Simulation summary

crystal, case, functional, remark, electron affinity [eV]
Bi2GeS2Te2, freestanding sheet, GGA-PBEsol, doubtful, 5.22